First-principles data

Crystal	Symmetry	Functional	Lowest zone-centre optic mode frequency (negative when imaginary) [cm^-1]
Ni3RhSi2	Pmc2_1, no. 26	PBEsol	111.8